DFT results

With PBEsol, we obtain for a (100) slab of SrMgPtGa2 (space group No. 44) (film 4.4 angstroms in thickness) (remark: doubtful) a DOS near E_F (about ±0.2 eV) of 0.620 states/eV per atom.

Calculations on FeNiGe (space group No. 194) with r2SCAN (remark: not the ground state) yield a DOS near E_F (about ±0.2 eV) of 0.803 states/eV per atom, a spin polarization around the Fermi energy of -64.58 % and a maximum local spin moment of 2.818 μB.

With AM05, we obtain for a (001) thin film of YFe4Sn6 (about 9 Å thick, orientation given in the ordered crystal's axes, with germanium in place of the outermost tin) a DOS near E_F (about ±0.2 eV) of 0.810 states/eV per atom, a spin polarization around the Fermi energy of -30.73 % and a maximum local spin moment of 1.690 μB.

Calculations on a (110) film of TiRu2Ni3Al4 (about 8 Å thick, with Pt for the outermost Al) with MS-PBEl yield a DOS near E_F (about ±0.2 eV) of 0.755 states/eV per atom.

Calculations on a (110) slab of WRu2Ga (space group No. 123) (film 8.4 angstroms in thickness) with HSE06 yield a DOS near E_F (about ±0.2 eV) of 0.520 states/eV per atom.

Calculations on TiTaNbRu3 (space group No. 99) with HSE03 yield a DOS near E_F (about ±0.2 eV) of 0.626 states/eV per atom.

Calculations on the (100) surface of MgZn2Al2 (space group I4/mmm) (9.7 Å film) with HSEsol (remark: doubtful) yield a DOS near E_F (about ±0.2 eV) of 0.313 states/eV per atom.

With r2SCAN, we obtain for a (100) thin film of Nb8V2Mo (slab thickness of about 8 Å, surface indexed in the ordered cell) a DOS near E_F (about ±0.2 eV) of 1.293 states/eV per atom.

With PBEsol, we obtain for a (100) slab of ZrRuPdGa (space group No. 119) (film 6.3 angstroms in thickness) a DOS near E_F (about ±0.2 eV) of 0.763 states/eV per atom.

Calculations on the (110) surface of ScAgZn2 (space group Fm-3m) (4.5 Å film) with LDA yield a DOS near E_F (about ±0.2 eV) of 0.665 states/eV per atom.

Calculations on the (110) surface of TiTaNbIr (space group F-43m) (6.7 Å film) with HSE06 yield a DOS near E_F (about ±0.2 eV) of 0.627 states/eV per atom.

With PBEsol, we obtain for a (10-11) slab of Mg3Ga (space group No. 166) (film 10.4 angstroms in thickness) (remark: doubtful: the cells may differ in a second way, such as a distortion that only some of them made, so their differences needn't come from the stated change) a DOS near E_F (about ±0.2 eV) of 0.344 states/eV per atom.

Calculations on a (10-10) slab of TaReSi (space group No. 189) (film 11.8 angstroms in thickness) with HSE06 yield a DOS near E_F (about ±0.2 eV) of 0.237 states/eV per atom.

Calculations on the (100) surface of Co2Ni8Zn (space group C2/m) (18.2 Å film) with HISS (remark: doubtful: the cells may be in different spin or electronic states, so their differences needn't come from the stated change) yield a DOS near E_F (about ±0.2 eV) of 0.168 states/eV per atom, a spin polarization around the Fermi energy of 9.15 % and a maximum local spin moment of 2.363 μB.

With rVV10, we obtain for a free-standing 2D crystal of AgSb2Te4 (space group No. 166) (thickness 1 layer) a DOS near E_F (about ±0.2 eV) of 0.552 states/eV per atom.

With LDA, we obtain for AgZnGa (space group No. 156) a DOS near E_F (about ±0.2 eV) of 0.313 states/eV per atom and an avg. Fermi velocity v_F of 10.24 10⁵ m/s.